Calculated properties

- SnGeO4 (I-4m2), 1 + 1 superlattice: DFT (PBEsol) static permittivity 13.9
- Al2SbAs (Cmmm, no. 65), superlattice period 1 + 1: DFT (PBEsol) (remark: doubtful) static permittivity 12.3